Computed values

Ag4Al3GaSe4Te4 in C2, monoclinic
functional: DFT-r2SCAN
remark: doubtful: it includes the strain energy of another functional's geometry
energy relative to the composition-weighted average of AgAlSeTe and AgGaSeTe in their I212121 forms: 0.526 meV atom⁻¹

ZnInGaTe4 in I-4, tetragonal
functional: DFT-PBEsol
a-axis lattice constant: 5.970 Å
lattice parameter c: 12.14 Å